Computed values

Formula	Symmetry	Case	Method	Remark	Result
Ca4SnO5	I4	-	DFT (PBEsol)	doubtful	hole mass (harmonic mean over directions) 0.829 m_e
Sr5S4Se	C2/m	-	DFT-LDA	-	hole mass (harmonic mean over directions) 0.470 m_e
Na₃Sr₃As₂Sb	#189	-	r2SCAN meta-GGA	-	hole mass (harmonic mean over directions) 0.376 m_e
Zn₂HfGeO₆	#146	-	rMS-RPBEl	-	hole mass (harmonic mean over directions) 1.339 m_e; energy of mixing from ZnGeO3 and ZnHfO3 in the R-3 structure 30.76 meV/atom
calcium hydride fluoride (CaHF)	#26	-	r2SCAN meta-GGA	doubtful	hole mass (harmonic mean over directions) 4.102 m_e
SbSe₂	#12	-	rev-vdW-DF2	-	hole mass (harmonic mean over directions) 0.300 m_e
RbSc₂F₇	#65	-	rSCAN	doubtful	hole mass (harmonic mean over directions) 4.607 m_e
Al₂Te₅	#87	-	DFT (PBEsol)	-	hole mass (harmonic mean over directions) 0.389 m_e; shear modulus (Hill average) 19.41 GPa; Young's modulus (Hill average) 45.12 GPa; elastic constant C11 48.45 GPa; elastic constant C12 1.02 GPa; elastic constant C13 9.70 GPa
BaSn₂Te₃	#2	-	SG4	-	hole mass (harmonic mean over directions) 0.157 m_e
Cd₄TeSe₂S	#8	-	DFT (PBEsol)	-	hole mass (harmonic mean over directions) 0.175 m_e; energy of mixing from Cd2SeS and Cd2TeSe in the Pmc21 structure 13.79 meV/atom
monoclinic sodium azide	-	-	r2SCAN+D3(BJ)	-	hole mass (harmonic mean over directions) 2.210 m_e
germanium diarsenide (GeAs₂)	#55	sheet, 2L	r2SCAN+D3(BJ)-ATM	-	hole mass (harmonic mean over directions) 0.791 m_e
SrBi₂HfS₆	#146	-	DFT (PBEsol)	-	hole mass (harmonic mean over directions) 0.595 m_e
Li₂CdSiS₄	#82	-	DFT (PBEsol)	-	hole mass (harmonic mean over directions) 1.268 m_e; shear modulus (Hill average) 17.52 GPa; Young's modulus (Hill average) 46.27 GPa; elastic constant C11 58.92 GPa; elastic constant C12 29.93 GPa
Mg₅BeNiO₈	#71	-	HSE12	-	hole mass (harmonic mean over directions) 1.347 m_e; shear modulus (Hill average) 106.3 GPa; Young's modulus (Hill average) 262.5 GPa; highest zone-centre vibration of the computed cell 662.6 cm⁻¹; Poisson's ratio (Hill average) 0.235; longitudinal speed of sound in a polycrystal 8.885 km/s
CaMgSbI	#166	-	r2SCAN+D3(BJ)-ATM+SOC	-	hole mass (harmonic mean over directions) 0.399 m_e
In2NbVO8	I-4	-	SCAN	-	hole mass (harmonic mean over directions) 1.897 m_e
As₂OSe₂	#12	-	SOGGA	doubtful	hole mass (harmonic mean over directions) 0.613 m_e
K₂SBr₅Cl	#107	-	HSE06 hybrid DFT	doubtful	hole mass (harmonic mean over directions) 1.508 m_e
RbTlIn₂ICl₃	#6	-	HSE06 hybrid DFT	-	hole mass (harmonic mean over directions) 0.598 m_e; shear modulus (Hill average) 3.09 GPa; Young's modulus (Hill average) 8.30 GPa; highest zone-centre vibration of the computed cell 136.6 cm⁻¹; Poisson's ratio (Hill average) 0.343; longitudinal speed of sound in a polycrystal 1.796 km/s
TiMnO4	P2/c	-	DFT-LDA	not the ground state	hole mass (harmonic mean over directions) 1.791 m_e; largest spin moment on one atom 2.816 μB
Al6N5As	P31m	-	r2SCAN meta-GGA	doubtful	hole mass (harmonic mean over directions) 1.709 m_e
calcium molybdate (CaMoO₄)	#13	-	r2SCAN meta-GGA	doubtful	hole mass (harmonic mean over directions) 1.980 m_e
Cu₄C₄N₄TeSeS₂	#8	-	HSE06 hybrid DFT	-	hole mass (harmonic mean over directions) 0.557 m_e; energy of mixing from Cu2C2N2SeS and Cu2C2N2TeS in the Pm structure 1.441 meV/atom
CdHg₂ZnS₄	#5	-	DFT (PBEsol)	-	hole mass (harmonic mean over directions) 0.136 m_e
NaCu₃ZrTeSeS₂	#8	-	DFT-LDA	-	hole mass (harmonic mean over directions) 0.647 m_e
magnesium iodide (MgI₂)	#156	sheet, 1 ML	GAM	-	hole mass (harmonic mean over directions) 0.625 m_e
Sr2HfTe4	Pbam	-	r2SCAN meta-GGA	-	hole mass (harmonic mean over directions) 0.395 m_e
Ra2ZnBi2	Ibam	-	r2SCAN meta-GGA	-	hole mass (harmonic mean over directions) 0.368 m_e
MnNiS₂O₈	#164	-	HSE06 hybrid DFT	doubtful	hole mass (harmonic mean over directions) 1.770 m_e
La₂YScO₆	#187	-	r2SCAN meta-GGA	-	hole mass (harmonic mean over directions) 1.592 m_e; energy of mixing from LaScO3 and LaYO3 in the P-6m2 structure 15.57 meV/atom
Ti₆InGaSe	#216	-	TM	doubtful: the gap is so narrow that the bands may be inverted	hole mass (harmonic mean over directions) 0.667 m_e